Relaxed structures from a DFT study of an Al vacancy near the interface of Al2O3 on Al0.25Ga0.75N(0001)

They can include metastable forms and reference structures, such as a clean host or a free molecule. Learned potentials proposed many of the starting structures, and made any amorphous part.

A periodic cell (Al70Ga56H4N75O79, charge +2, net moment 1 μB), relaxed in r2SCAN:
284
Lattice="11.4785 0 0 -0.4415 11.47 0 -0.3357 -0.4538 23.5157" pbc="T T T"
N 5.583 3.203 -0.001
N 0.782 10.117 0.046
N 8.72 2.402 0.142
N 2.522 3.97 0.118
N 10.944 4.798 0.093
N 7.845 5.505 0.062
N 0.341 1.663 0.166
N 4.698 6.297 0.196
N 6.903 8.592 0.174
N 6.537 0.151 0.255
N 1.727 7.082 0.271
N 10.039 7.854 0.319
N 3.92 9.356 0.259
N 9.072 10.914 0.298
Ga 2.226 2.107 0.484
Ga 2.569 10.701 0.557
Al 5.205 1.473 0.676
Ga 10.47 3.012 0.717
Ga 7.348 3.729 0.669
Ga 4.326 4.459 0.716
Ga 1.208 5.247 0.759
Ga 9.57 6.006 0.787
Ga 6.537 6.762 0.751
Al 3.477 7.582 0.809
Ga 0.348 8.37 0.816
Al 5.662 9.852 0.822
Ga 10.883 11.328 0.779
Al 8.256 0.723 0.858
Ga 8.648 9.091 0.871
N 2.38 -0.009 2.395
N 2.047 1.185 2.375
N 5.312 1.446 2.553
N 8.207 0.682 2.743
N 10.551 2.963 2.686
N 7.407 3.749 2.675
N 4.312 4.479 2.696
N 1.224 5.343 2.736
N 6.522 6.793 2.719
N 3.392 7.562 2.719
N 5.662 9.896 2.725
N 10.764 11.332 2.739
N 9.629 6.02 2.751
N 0.406 8.373 2.771
N 8.702 9.068 2.794
Al 6.454 0.225 3.327
Ga 8.71 2.47 3.333
Ga 5.638 3.142 3.299
Ga 4.799 6.259 3.346
Ga 0.222 1.594 3.396
Ga 10.934 4.742 3.384
Ga 7.845 5.5 3.35
Al 1.654 7.111 3.377
Ga 10.057 7.81 3.372
Ga 6.978 8.551 3.404
Ga 0.63 10.171 3.438
Ga 9.04 10.867 3.408
Ga 2.622 4.319 3.464
Ga 4.115 9.145 3.458
N 6.508 0.182 5.23
N 0.292 1.715 5.311
N 8.776 2.477 5.293
N 5.642 3.221 5.261
N 2.527 3.985 5.3
N 10.916 4.707 5.334
N 7.803 5.554 5.301
N 4.779 6.31 5.295
N 1.648 7.039 5.263
N 10.024 7.845 5.319
N 6.967 8.564 5.348
N 3.822 9.382 5.29
N 0.803 10.136 5.337
N 9.142 10.834 5.354
N 3.394 0.899 5.513
Ga 8.267 0.689 5.935
Ga 5.187 1.443 5.9
Ga 7.412 3.738 5.912
Ga 4.345 4.493 5.92
Ga 9.589 6.031 5.926
Al 6.523 6.805 5.917
Ga 3.404 7.55 5.947
Al 8.719 9.084 5.946
Ga 5.648 9.896 5.945
Ga 11.349 -0.085 5.998
Ga 2.064 2.196 5.965
Al 10.479 2.965 5.956
Ga 1.179 5.272 5.985
Ga 0.322 8.324 5.953
Al 2.522 10.608 5.95
N 4.26 4.496 7.834
N 6.522 6.807 7.793
N 8.742 9.095 7.83
N 2.551 10.589 7.837
N -0.071 -0.049 7.93
N 8.274 0.709 7.885
N 5.161 1.452 7.86
N 2.035 2.242 7.93
N 10.487 2.906 7.855
N 7.433 3.703 7.86
N 1.242 5.232 7.929
N 9.61 6.015 7.859
N 3.423 7.622 7.87
N 0.336 8.318 7.885
N 5.573 9.877 7.867
Ga 4.755 6.3 8.432
Ga 6.495 0.199 8.521
Ga 3.388 0.926 8.508
Al 8.737 2.45 8.474
Ga 5.629 3.237 8.455
Al 2.563 3.976 8.499
Ga 10.891 4.72 8.522
Ga 7.833 5.523 8.476
Ga 1.666 7.06 8.53
Ga 10.045 7.792 8.523
Ga 6.955 8.614 8.457
Al 3.849 9.376 8.493
Ga 9.175 10.884 8.518
Al 0.313 1.694 8.564
Ga 0.791 10.094 8.563
N 4.76 6.282 10.338
N 8.77 2.468 10.352
N 5.599 3.276 10.379
N 2.647 3.985 10.395
N 7.806 5.538 10.416
N 6.93 8.697 10.378
N 3.848 9.415 10.376
N 6.451 0.208 10.47
N 3.358 0.895 10.474
N 0.293 1.685 10.499
N 10.87 4.699 10.48
N 1.685 7.034 10.486
N 10.055 7.762 10.458
N 0.84 10.048 10.511
N 9.203 10.886 10.454
Ga 7.402 3.719 10.929
Ga 1.228 5.204 10.904
Ga 5.113 1.519 11.038
Al 4.378 4.565 10.997
Ga 6.497 6.863 10.971
Ga 3.487 7.6 10.991
Ga 8.739 9.109 11.015
Al 5.591 9.908 10.999
Ga 8.27 0.687 11.08
Ga 2.076 2.232 11.077
Al 10.45 2.933 11.059
Al 2.546 10.606 11.12
Ga -0.072 -0.178 11.2
Ga 9.534 6.012 11.183
Ga 0.33 8.261 11.162
H 8.297 0.681 12.612
O 4.748 4.773 12.746
O 1.162 4.998 12.726
O 6.599 7.341 12.73
O 5.339 9.903 12.732
O 4.726 2.037 12.847
O 7.338 3.369 12.755
O 3.868 7.473 12.784
O 9.066 8.961 12.828
O 10.403 2.984 12.876
O 2.591 10.796 12.909
O 1.863 2.431 12.989
O 9.003 6.107 13.005
O 0.232 7.881 13.05
O -0.249 10.735 12.993
Al 5.691 3.397 13.628
Al 8.157 7.646 13.565
Al 0.509 3.573 13.678
Al 5.32 8.287 13.7
Al 8.761 2.855 13.757
Al 3.986 6.026 13.811
Al 0.836 6.381 13.79
Al 4.17 10.735 13.828
Al 3.312 2.182 13.99
Al 10.573 9.199 13.957
Al 1.14 11.17 14.191
O 8.688 1.284 14.623
O -0.362 5.356 14.602
O 2.402 6.172 14.661
O 5.541 0.407 14.809
O 4.137 3.564 14.834
Al 9.335 5.702 14.792
O 6.963 8.561 14.757
O 5.101 6.771 14.921
O 4.236 9.303 14.855
O 3.089 0.707 15.001
O 9.602 7.6 14.985
O 0.435 0.81 15.064
O 6.683 2.92 15.087
O 9.034 3.952 15.063
O 0.75 9.656 15.115
O 9.475 10.195 15.123
Al 10.163 0.45 15.265
Al 7.04 1.092 15.432
O 0.863 3.362 15.409
O 7.532 5.857 15.513
Al 7.997 9.552 15.844
Al 6.511 7.232 16.007
Al 7.5 4.146 16.177
Al 4.505 0.765 16.345
Al -0.117 4.747 16.335
Al 2.347 6.357 16.426
O 7.265 11.022 16.407
Al 4.026 9.029 16.541
Al 0.55 1.938 16.552
Al 4.347 3.882 16.576
O 2.511 8.105 16.738
O 10.309 1.286 16.789
O 9.745 5.697 16.828
Al 0.991 9.122 16.763
O 0.735 6.145 16.896
Al 9.647 7.479 16.894
O 6.139 1.348 17.035
O 7.988 8.178 16.986
O 3.81 2.287 17.121
O 5.927 4.452 17.212
O 5.309 7.953 17.213
O 3.265 5.127 17.302
O 10.812 8.778 17.291
O 3.943 10.662 17.281
O -0.214 3.421 17.557
O 8.476 3.711 17.673
Al 7.154 0.301 17.925
O 1.513 1.351 18.005
Al 9.597 2.391 17.952
O 1.572 9.821 18.353
Al 9.075 5.256 18.553
O 8.474 1.114 18.656
Al 3.265 2.252 18.797
O 9.727 7.128 18.874
Al 5.06 7.579 18.923
Al 5.891 4.56 19.024
Al 10.266 9.206 18.955
Al 1.503 -0.076 19.077
O 5.899 10.693 19.061
O 2.103 3.605 19.237
Al 2.916 5.239 19.227
O 8.678 10.02 19.219
Al 4.089 10.561 19.171
O -0.643 10.924 19.165
Al 0.271 3.356 19.328
O 4.641 5.924 19.322
O 3.736 8.722 19.26
O 1.678 6.575 19.361
O 3.421 0.538 19.457
O 10.545 2.065 19.484
O 4.797 3.208 19.511
O 10.632 4.841 19.528
Al 1.941 8.377 19.508
Al 9.837 0.393 19.551
O 7.521 5.139 19.569
Al -0.181 6.584 19.686
Al 7.097 9.588 19.692
O 6.483 7.994 19.801
O 0.116 8.45 19.948
O 1.588 -0.332 20.985
O 4.007 10.519 21.142
O 6.701 1.986 21.208
O 0.53 3.508 21.225
O 3.018 5.068 21.184
O 9.291 0.531 21.287
O 2.036 8.602 21.347
Al 3.225 0.391 21.416
O 3.403 2.233 21.382
Al 5.228 2.87 21.377
O 5.788 4.69 21.425
O 8.915 3.771 21.468
Al 7.581 5.054 21.487
O 10.829 6.304 21.462
O 7.208 9.672 21.472
O 8.015 6.847 21.604
O 4.81 7.568 21.614
O 10.013 9.205 21.622
Al 0.45 9.531 21.57
Al 8.322 2.038 21.746
Al 2.23 3.564 21.692
Al 10.576 4.473 21.659
Al 6.615 7.99 21.729
Al 4.461 5.821 21.824
Al 3.669 8.932 21.858
Al 9.625 7.465 21.997
Al 8.717 10.392 21.989
H 6.244 -0.347 22.747
H -0.06 1.175 22.66
H 1.356 6.656 22.765
N 3.224 0.444 23.365

A periodic cell (Al70Ga56H4N75O79, charge +1, net moment 2 μB), relaxed in r2SCAN:
284
Lattice="11.4785 0 0 -0.4415 11.47 0 -0.3357 -0.4538 23.5157" pbc="T T T"
N 5.586 3.207 -0.001
N 0.775 10.102 0.023
N 0.329 1.659 0.135
N 8.719 2.4 0.145
N 2.518 3.944 0.149
N 10.947 4.794 0.103
N 7.846 5.504 0.069
N 4.693 6.292 0.209
N 6.897 8.592 0.185
N 6.54 0.149 0.258
N 1.728 7.074 0.281
N 10.037 7.851 0.324
N 3.907 9.363 0.284
N 9.078 10.91 0.303
Al 5.196 1.467 0.603
Ga 2.199 2.067 0.591
Ga 10.482 2.998 0.723
Ga 7.356 3.728 0.673
Ga 4.317 4.452 0.733
Ga 2.534 10.715 0.651
Ga 1.214 5.237 0.778
Ga 9.576 6.005 0.799
Ga 6.534 6.76 0.764
Al 3.473 7.586 0.828
Ga 0.351 8.373 0.825
Al 5.652 9.849 0.839
Ga 10.906 11.329 0.791
Al 8.267 0.717 0.862
Ga 8.649 9.091 0.883
N 2.087 1.257 2.421
N 2.019 11.407 2.443
N 5.415 1.475 2.525
N 8.206 0.685 2.746
N 10.573 2.95 2.688
N 7.423 3.739 2.681
N 4.321 4.476 2.71
N 1.242 5.326 2.749
N 6.522 6.787 2.729
N 3.396 7.572 2.733
N 5.658 9.897 2.74
N 10.769 11.327 2.737
N 9.639 6.02 2.76
N 0.42 8.376 2.776
N 8.699 9.065 2.803
Ga 8.75 2.465 3.343
Ga 5.663 3.198 3.341
Al 6.498 0.181 3.372
Ga 0.327 1.581 3.36
Ga 10.947 4.73 3.387
Ga 7.857 5.504 3.36
Ga 4.789 6.271 3.362
Al 1.66 7.104 3.385
Ga 10.078 7.822 3.378
Ga 6.976 8.546 3.417
Ga 0.713 10.218 3.404
Ga 9.069 10.864 3.415
Ga 2.622 4.248 3.467
Ga 4.069 9.197 3.464
N 6.517 0.179 5.251
N 0.311 1.713 5.298
N 8.789 2.473 5.301
N 5.654 3.215 5.279
N 2.538 3.982 5.315
N 10.926 4.703 5.338
N 7.812 5.549 5.309
N 4.787 6.309 5.308
N 1.656 7.036 5.271
N 10.034 7.843 5.325
N 3.831 9.38 5.31
N 0.82 10.136 5.33
N 3.411 0.894 5.443
N 6.975 8.559 5.359
N 9.149 10.832 5.36
Ga 8.277 0.686 5.945
Ga 5.14 1.423 5.912
Ga 2.116 2.144 5.942
Al 10.508 2.95 5.949
Ga 7.425 3.73 5.923
Ga 4.345 4.489 5.928
Ga 9.605 6.029 5.926
Al 6.53 6.801 5.925
Ga 0.34 8.342 5.945
Al 8.73 9.082 5.948
Al 2.542 10.667 5.939
Ga 11.375 -0.083 5.978
Ga 1.196 5.263 5.985
Ga 3.41 7.558 5.952
Ga 5.647 9.889 5.956
N 4.271 4.491 7.845
N 6.532 6.803 7.802
N 8.751 9.091 7.835
N 2.559 10.576 7.848
N -0.06 -0.054 7.925
N 8.288 0.705 7.894
N 5.184 1.45 7.882
N 2.043 2.241 7.939
N 10.498 2.901 7.856
N 7.446 3.7 7.87
N 1.252 5.229 7.935
N 9.621 6.011 7.862
N 3.434 7.616 7.88
N 0.345 8.315 7.885
N 5.583 9.873 7.881
Ga 4.762 6.294 8.435
Ga 6.505 0.199 8.528
Ga 3.397 0.92 8.485
Al 8.752 2.447 8.475
Ga 5.64 3.229 8.461
Al 2.569 3.963 8.497
Ga 10.903 4.713 8.517
Ga 7.844 5.52 8.477
Ga 1.673 7.056 8.527
Ga 10.058 7.79 8.519
Ga 6.963 8.612 8.46
Al 3.852 9.374 8.496
Ga 9.193 10.881 8.513
Al 0.331 1.69 8.555
Ga 0.808 10.092 8.555
N 4.769 6.278 10.344
N 8.78 2.466 10.355
N 5.61 3.274 10.39
N 2.656 3.983 10.401
N 7.816 5.534 10.421
N 6.941 8.691 10.385
N 3.859 9.409 10.385
N 6.466 0.201 10.484
N 3.369 0.889 10.474
N 0.301 1.679 10.501
N 10.878 4.693 10.482
N 1.693 7.029 10.49
N 10.064 7.757 10.46
N 0.848 10.043 10.514
N 9.214 10.88 10.454
Ga 7.411 3.714 10.931
Ga 1.237 5.198 10.902
Ga 5.12 1.513 11.033
Al 4.386 4.561 10.999
Ga 6.506 6.858 10.972
Ga 3.495 7.596 10.992
Ga 8.75 9.105 11.011
Al 5.601 9.903 11.003
Ga 8.284 0.683 11.08
Ga 2.088 2.224 11.066
Al 10.461 2.927 11.057
Al 2.554 10.604 11.117
Ga -0.061 -0.183 11.196
Ga 9.544 6.007 11.181
Ga 0.34 8.259 11.159
H 8.332 0.693 12.613
O 1.163 4.992 12.729
O 6.602 7.331 12.735
O 5.348 9.893 12.739
O 7.346 3.366 12.762
O 4.751 4.767 12.753
O 3.871 7.467 12.79
O 9.07 8.957 12.831
O 4.735 2.03 12.852
O 10.412 2.977 12.879
O 2.597 10.79 12.914
O 1.871 2.424 12.99
O 9.01 6.103 13.008
O -0.245 10.731 12.996
O 0.235 7.877 13.055
Al 5.695 3.392 13.629
Al 8.161 7.641 13.565
Al 0.52 3.559 13.675
Al 5.324 8.278 13.703
Al 8.77 2.847 13.756
Al 3.987 6.019 13.815
Al 0.838 6.375 13.791
Al 4.176 10.723 13.83
Al 3.32 2.174 13.988
Al 10.577 9.196 13.954
Al 1.143 11.166 14.192
O 8.688 1.28 14.632
O -0.361 5.358 14.609
O 2.402 6.166 14.665
O 5.54 0.399 14.814
O 4.138 3.557 14.839
Al 9.337 5.698 14.794
O 6.966 8.554 14.76
O 5.103 6.762 14.926
O 4.24 9.295 14.863
O 3.088 0.706 15.007
O 9.6 7.595 14.99
O 0.434 0.806 15.064
O 6.681 2.914 15.093
O 9.036 3.946 15.064
O 0.751 9.655 15.121
O 9.476 10.19 15.126
Al 10.164 0.443 15.267
Al 7.039 1.087 15.436
O 0.862 3.357 15.41
O 7.532 5.85 15.518
Al 7.999 9.543 15.847
Al 6.512 7.226 16.011
Al 7.502 4.139 16.18
Al 4.503 0.759 16.349
Al -0.117 4.741 16.337
Al 2.348 6.35 16.431
O 7.264 11.012 16.409
Al 4.024 9.024 16.549
Al 0.551 1.931 16.553
Al 4.349 3.875 16.58
O 2.508 8.099 16.737
O 10.309 1.278 16.792
O 9.746 5.691 16.831
Al 0.989 9.117 16.769
O 0.738 6.134 16.905
Al 9.646 7.473 16.9
O 6.14 1.34 17.038
O 7.987 8.169 16.989
O 3.813 2.281 17.127
O 5.929 4.446 17.218
O 5.31 7.945 17.217
O 3.27 5.123 17.303
O 10.808 8.772 17.297
O 3.942 10.658 17.285
O -0.217 3.412 17.558
O 8.478 3.705 17.675
Al 7.155 0.292 17.929
O 1.511 1.336 18.001
Al 9.601 2.386 17.954
O 1.568 9.814 18.356
Al 9.076 5.25 18.557
O 8.474 1.111 18.654
Al 3.263 2.246 18.804
O 9.723 7.123 18.876
Al 5.055 7.576 18.929
Al 5.89 4.562 19.03
Al 10.259 9.197 18.967
Al 1.498 -0.085 19.082
O 5.895 10.693 19.069
O 2.098 3.599 19.217
Al 2.914 5.226 19.24
O 3.732 8.72 19.247
O 8.667 10.015 19.21
Al 4.083 10.557 19.183
O -0.65 10.916 19.165
Al 0.272 3.355 19.334
O 4.636 5.922 19.326
O 1.68 6.565 19.371
O 3.416 0.534 19.461
O 10.547 2.059 19.488
O 4.795 3.209 19.512
O 10.633 4.838 19.521
Al 1.942 8.37 19.516
Al 9.833 0.387 19.554
O 7.521 5.136 19.573
Al -0.182 6.578 19.692
Al 7.091 9.587 19.703
O 6.474 7.994 19.81
O 0.117 8.439 19.949
O 1.581 -0.342 20.981
O 3.997 10.513 21.149
O 6.7 1.993 21.209
O 0.536 3.513 21.227
O 3.019 5.042 21.196
O 9.277 0.525 21.284
O 2.037 8.593 21.346
Al 3.207 0.383 21.437
O 3.403 2.227 21.383
Al 5.222 2.875 21.375
O 5.785 4.695 21.427
O 8.916 3.769 21.472
Al 7.58 5.054 21.498
O 10.817 6.297 21.464
O 7.202 9.673 21.48
O 8.005 6.847 21.61
O 4.796 7.57 21.625
O 9.996 9.195 21.602
Al 0.452 9.523 21.586
Al 2.227 3.544 21.742
Al 10.579 4.468 21.68
Al 6.603 7.991 21.743
Al 8.321 2.036 21.753
Al 4.452 5.819 21.841
Al 3.652 8.938 21.898
Al 9.618 7.462 22.005
Al 8.717 10.388 22
H -0.067 1.178 22.63
H 6.266 -0.368 22.751
H 1.36 6.646 22.774
N 3.212 0.436 23.375

A periodic cell (Al70Ga56H4N75O79, charge +4, net moment 1 μB), relaxed in r2SCAN:
284
Lattice="11.4785 0 0 -0.4415 11.47 0 -0.3357 -0.4538 23.5157" pbc="T T T"
N 3.512 0.909 -0.002
N 5.58 3.223 0.002
N 2.523 4.05 0.033
N 0.338 1.695 0.14
Ga 2.188 2.219 0.149
N 8.718 2.42 0.134
N 10.932 4.818 0.082
N 7.837 5.528 0.062
N 0.819 10.133 0.101
N 4.697 6.328 0.201
N 6.909 8.618 0.189
N 6.545 0.171 0.266
N 1.729 7.109 0.263
N 10.038 7.866 0.318
N 3.912 9.391 0.299
N 9.114 10.94 0.319
Al 5.216 1.496 0.609
Ga 7.352 3.754 0.633
Ga 10.457 3.046 0.689
Ga 4.318 4.496 0.683
Ga 1.198 5.282 0.717
Al 8.282 0.737 0.84
Ga 9.562 6.025 0.774
Ga 6.534 6.787 0.752
Al 3.473 7.61 0.83
Ga 0.344 8.372 0.815
Al 5.66 9.861 0.846
Ga 2.555 10.703 0.761
Ga 10.94 11.344 0.77
Ga 8.657 9.105 0.867
N 5.443 1.488 2.532
N 8.249 0.688 2.738
N 10.518 2.986 2.67
N 7.395 3.756 2.658
N 4.307 4.504 2.675
N 1.216 5.331 2.709
N 9.612 6.013 2.742
N 6.518 6.809 2.72
N 3.376 7.603 2.733
N 5.642 9.903 2.747
N 10.931 11.36 2.733
N 0.378 8.323 2.771
N 8.708 9.079 2.795
N 2.541 10.841 2.924
Al 6.536 0.156 3.334
Ga 8.676 2.492 3.334
Ga 5.642 3.242 3.293
Ga 7.832 5.523 3.34
Ga 4.769 6.335 3.334
Ga 2.617 4.32 3.425
Ga 10.931 4.763 3.378
Al 1.661 7.092 3.367
Ga 10.04 7.793 3.372
Ga 6.944 8.574 3.4
Ga 3.909 9.356 3.411
Ga 9.105 10.85 3.382
Ga 0.006 1.602 3.47
Ga 0.684 10.068 3.455
N 2.922 0.584 3.599
N 3.076 0.614 4.875
N 6.517 0.144 5.224
N 5.635 3.211 5.242
N 0.26 1.691 5.325
N 8.769 2.462 5.289
N 2.539 3.941 5.26
N 10.914 4.685 5.325
N 7.8 5.538 5.291
N 4.785 6.277 5.285
N 1.652 6.999 5.257
N 10.011 7.813 5.317
N 6.976 8.546 5.344
N 3.852 9.319 5.324
N 9.161 10.814 5.328
N 0.765 10.06 5.357
Ga 8.318 0.661 5.945
Ga 2.031 2.195 5.9
Ga 7.439 3.754 5.926
Ga 4.334 4.492 5.919
Ga 9.585 6.013 5.933
Al 6.522 6.79 5.914
Ga 3.42 7.512 5.942
Al 8.718 9.056 5.944
Al 2.502 10.435 5.946
Ga 5.447 1.49 5.976
Al 10.461 2.97 5.984
Ga 1.178 5.247 5.983
Ga 0.304 8.251 5.971
Ga 5.636 9.827 5.955
Ga 10.912 11.327 6.022
N 5.146 1.425 7.825
N 2.059 2.192 7.842
N 4.259 4.474 7.822
N 6.523 6.786 7.788
N 8.747 9.079 7.824
N 2.557 10.584 7.797
N -0.071 -0.076 7.934
N 8.274 0.688 7.878
N 10.486 2.886 7.861
N 7.428 3.678 7.857
N 1.243 5.196 7.917
N 9.608 5.991 7.859
N 3.421 7.596 7.868
N 0.339 8.284 7.892
N 5.58 9.854 7.871
Ga 4.756 6.286 8.44
Ga 6.505 0.154 8.535
Ga 3.377 0.891 8.51
Al 8.738 2.428 8.491
Ga 5.623 3.237 8.469
Al 2.565 3.945 8.484
Ga 10.891 4.705 8.537
Ga 7.831 5.511 8.49
Ga 1.673 7.027 8.539
Ga 10.043 7.77 8.536
Ga 6.962 8.589 8.466
Al 3.852 9.35 8.489
Ga 9.177 10.855 8.538
Al 0.316 1.667 8.556
Ga 0.791 10.062 8.568
N 4.761 6.261 10.338
N 8.771 2.445 10.357
N 5.599 3.253 10.374
N 2.645 3.954 10.375
N 7.807 5.519 10.421
N 6.932 8.679 10.38
N 3.845 9.399 10.366
N 6.447 0.193 10.463
N 3.359 0.877 10.454
N 0.302 1.67 10.481
N 10.872 4.681 10.483
N 1.687 7.01 10.485
N 10.054 7.744 10.462
N 0.844 10.029 10.506
N 9.204 10.871 10.46
Ga 7.405 3.701 10.938
Ga 1.232 5.182 10.909
Ga 5.112 1.5 11.048
Al 4.375 4.546 11.001
Ga 6.496 6.843 10.986
Ga 3.488 7.582 10.995
Ga 8.739 9.092 11.028
Al 5.589 9.887 11
Ga 8.268 0.667 11.098
Ga 2.076 2.213 11.087
Al 10.455 2.914 11.063
Al 2.547 10.585 11.123
Ga -0.068 -0.196 11.206
Ga 9.534 5.997 11.198
Ga 0.332 8.239 11.168
H 8.27 0.642 12.626
O 4.753 4.763 12.743
O 1.178 4.99 12.727
O 6.602 7.335 12.736
O 5.338 9.898 12.728
O 4.719 2.031 12.839
O 7.339 3.352 12.755
O 3.876 7.466 12.783
O 9.072 8.954 12.834
O 10.406 2.974 12.876
O 2.595 10.799 12.903
O 1.859 2.42 12.986
O 9.003 6.098 13.01
O 0.239 7.872 13.049
O -0.242 10.733 12.994
Al 5.692 3.388 13.631
Al 8.16 7.641 13.575
Al 0.505 3.576 13.685
Al 5.323 8.286 13.706
Al 8.764 2.854 13.767
Al 3.995 6.02 13.814
Al 0.848 6.376 13.794
Al 4.174 10.735 13.827
Al 3.307 2.176 13.99
Al 10.579 9.191 13.967
Al 1.144 11.164 14.197
O 8.697 1.281 14.624
O -0.355 5.343 14.595
O 2.413 6.166 14.664
O 5.549 0.409 14.803
O 4.138 3.557 14.83
Al 9.343 5.7 14.798
O 6.967 8.562 14.759
O 5.104 6.769 14.93
O 4.237 9.304 14.853
O 3.097 0.701 15
O 9.615 7.597 14.984
O 0.446 0.801 15.085
O 6.69 2.921 15.085
O 9.039 3.951 15.071
O 0.756 9.646 15.113
O 9.48 10.194 15.129
Al 10.169 0.448 15.275
Al 7.048 1.091 15.43
O 0.872 3.36 15.414
O 7.538 5.861 15.519
Al 7.998 9.557 15.847
Al 6.518 7.237 16.013
Al 7.501 4.149 16.176
Al 4.514 0.767 16.335
Al -0.108 4.755 16.336
Al 2.354 6.363 16.426
O 7.268 11.027 16.414
Al 4.035 9.035 16.538
Al 0.553 1.947 16.557
Al 4.345 3.881 16.569
O 10.315 1.298 16.797
O 9.755 5.702 16.832
O 2.524 8.108 16.751
Al 1.001 9.12 16.764
O 0.738 6.162 16.884
Al 9.657 7.487 16.891
O 6.137 1.357 17.031
O 7.999 8.185 16.989
O 3.808 2.288 17.117
O 5.919 4.449 17.209
O 5.321 7.97 17.218
O 3.245 5.109 17.317
O 10.821 8.785 17.296
O 3.95 10.671 17.282
O -0.194 3.436 17.569
O 8.474 3.722 17.679
Al 7.148 0.31 17.925
O 1.527 1.39 18.042
Al 9.584 2.396 17.953
O 1.579 9.836 18.359
Al 9.073 5.271 18.549
O 8.467 1.118 18.665
Al 3.238 2.242 18.774
O 9.731 7.137 18.88
Al 5.074 7.606 18.927
Al 5.884 4.572 19.012
Al 10.278 9.22 18.953
Al 1.504 -0.068 19.083
O 5.9 10.713 19.079
Al 2.929 5.274 19.213
Al 4.095 10.568 19.16
O -0.635 10.942 19.166
Al 0.251 3.358 19.334
O 2.114 3.608 19.348
O 4.654 5.948 19.31
O 3.745 8.745 19.279
O 8.694 10.031 19.255
O 1.677 6.593 19.352
O 3.422 0.54 19.476
O 10.528 2.074 19.487
O 4.775 3.219 19.53
O 10.625 4.85 19.545
Al 1.947 8.391 19.515
Al 9.837 0.398 19.551
O 7.511 5.156 19.567
Al -0.179 6.602 19.685
Al 7.104 9.616 19.713
O 6.486 8.025 19.823
O 0.12 8.468 19.96
O 1.584 -0.311 21.022
O 6.69 1.983 21.223
O 0.497 3.496 21.236
O 3.029 5.137 21.164
O 4.012 10.545 21.198
O 9.309 0.551 21.3
Al 3.225 0.377 21.404
O 3.381 2.212 21.447
Al 5.229 2.888 21.36
O 5.781 4.705 21.436
O 2.041 8.614 21.36
Al 2.229 3.62 21.528
O 8.896 3.787 21.466
Al 7.573 5.08 21.469
O 10.835 6.32 21.466
O 7.225 9.7 21.498
Al 10.558 4.495 21.632
O 8.015 6.868 21.612
O 4.814 7.606 21.64
Al 0.47 9.537 21.598
Al 8.321 2.051 21.724
Al 6.618 8.02 21.738
O 10.046 9.224 21.663
Al 4.469 5.86 21.827
Al 3.659 8.956 21.904
Al 9.631 7.481 21.993
Al 8.745 10.409 21.997
H -0.155 1.172 22.641
H 6.269 -0.348 22.757
H 1.371 6.692 22.756
